Calculations on a 6-atom Ta cluster on Si(111), with one CH3 on each top Si atom (lowest form found, unreacted with the surface) with rev-vdW-DF2 (remark: the same calculation in r2SCAN+rVV10 missed its lab check) yield an energy per atom relative to the bulk metal of 3.14 eV and a binding energy per atom against free atoms (positive if bound) of 5.12 eV. Calculations on Ir3 on S-deficient monolayer MoS<sub>2</sub> (freestanding, one S vacancy per 16 top S sites) (lowest total energy among the structures sampled, no cluster-surface reaction) with PBEsol (remark: the same calculation in r2SCAN+rVV10 missed its lab check) yield an energy per atom relative to the bulk metal of 2.13 eV and a binding energy per atom against free atoms (positive if bound) of 6.25 eV. Calculations on a supported Ru_3 cluster on bare TiN(111), Ti-terminated (lowest total energy among the structures sampled, no cluster-surface reaction) with PBEsol (remark: the same calculation in r2SCAN+rVV10 missed its lab check; includes a change of the slab's own moment; the slab's magnetism may be an artefact) yield an energy per atom relative to the bulk metal of 0.37 eV and a binding energy per atom against free atoms (positive if bound) of 7.40 eV.